Simulation summary

When Fe3Pt3PdNi5 [Pm] (uniaxial strain ε = +1% along [100]) is calculated with PBE, the distance from Fe to its farthest first-shell neighbor is 2.851 Å and the average lateral strain is -0.316 %. When Fe3Co5 [Pmm2] (uniaxial strain ε = -0.75% along [001]) is calculated with PBE, the distance from Fe to its farthest first-shell neighbor is 2.461 Å and the average lateral strain is 0.206 %. We ran PBE on CoFe2 [Fmmm] (biaxially strained by -3% in the (001) plane) and found that its distance from Fe to its farthest first-shell neighbor is 2.488 Å and its strain perpendicular to the (001) plane is 2.044 %. We ran PBE on Fe3CoPt3Ni5 [Pmm2] and found that its distance from Fe to its farthest first-shell neighbor is 2.698 Å.